1. Ti3B4 (C2/m), In substituting for Ti (7-fold site), 1 in 15: LDA (remark: doubtful: it includes the strain energy of another functional's geometry) substitutional energy 3.62 eV
2. cubic MoBaO3, As replacing O (As_O), 1-in-24 replacement: PBEsol (remark: doubtful: the cell's symmetry or starting geometry may have kept it from a lower structure) substitutional energy 7.13 eV
3. Ga2AuLa (R-3m, rhombohedral), Si replacing Ga (Si_Ga), 1-in-16 replacement: r²SCAN+SOC (remark: doubtful: it includes the strain energy of another functional's geometry) substitutional energy 0.09 eV
4. CuYS2 (Pnma, orthorhombic), Se replacing S (Se_S) (4-fold site), 1-in-16 replacement: r2SCAN substitutional energy 0.47 eV